Formula; Symmetry; Method; Result
Sn2Hg2ZnSe5; I-4m2; GGA-PBEsol; V/N 30 Å^3/atom
tetragonal ScNd2NO3; I4mm; HSE; maximum spin magnetic moment on a single atom 2.843 μ_B